NaGeNbO5 (P2_1/c)
functional: r2SCAN
occupation n_2p per O atom: 5.0
centre of gravity of the occupied O 2p states with respect to the top of the valence band: -1.97 eV

NaEuCl4 (P2/c)
functional: r2SCAN+rVV10
net magnetization: 1.00 μB/atom

Rb2Sn2SbP (P3m1)
functional: r2SCAN+rVV10
n-type DOS effective mass: 0.32 m_e
effective conduction band density of states (300 K): 4.5e+18 cm⁻³
energy separation between the two lowest conduction bands: 1.30 eV
effective mass of holes: 0.49 m_e
hole density-of-states effective mass: 1.8 m_e
300 K effective density of valence-band states NV: 6e+19 cm⁻³

Mg5Pt4Ge (P4/mmm)
functional: r2SCAN
electronic density of states at the Fermi level N(EF): 0.30 per eV per atom

C24H40N2Si2 (P-1)
functional: r2SCAN+rVV10
E_hull: 132 meV per atom
atomization energy per atom: 4.51 eV atom⁻¹
ρ: 1.13 g/cc

K4Pa3NpN8 (R-3m)
functional: r2SCAN
average electron effective mass: 6.20 m_e

Li5MnBr8 (Cmmm)
functional: HSE06
largest unsigned sphere-projected magnetic moment among manganese sites: 4.01 μB

NaGdMgWO6 (P2_1)
functional: r2SCAN
maximum spin moment within an atomic sphere: 6.86 μB
mean spin splitting ⟨ΔEs⟩ of the filled bands (topmost 1 eV): 0.015 eV
avg. spin splitting (CBM to CBM + 1 eV): 0.009 eV
energy of the most stable non-altermagnetic spin configuration with respect to the most stable altermagnetic one: 0.0 meV per magnetic atom

GdNpSe4 (Imm2)
functional: r2SCAN+rVV10
average net Bader charge per Gd atom: 1.82 e
average net Bader charge per Np atom: 1.83 e
average net Bader charge per Se atom: -0.91 e

RbLiHgSe2 (I-4m2)
functional: r2SCAN + spin-orbit coupling
ΔSO: 0.28 eV
spin splitting of the valence band: 0.00 meV
spin-splitting energy ΔE (CB): 0.00 meV

MnAu3 (I4/mmm)
functional: r2SCAN
imaginary part of the interband dielectric function at 0.5 eV: 74
imaginary part of the interband dielectric function at 0.75 eV: 41
imaginary part of the interband dielectric function at 1 eV: 29
imaginary part of the interband dielectric function at 1.25 eV: 26
imaginary part of the interband dielectric function at 1.5 eV: 19
imaginary part of the interband dielectric function at 2 eV: 17

La2Pt4AgGa3 (P-4m2)
functional: r2SCAN
Re(ε) at 633 nm: -4.5
ε2 at 633 nm: 13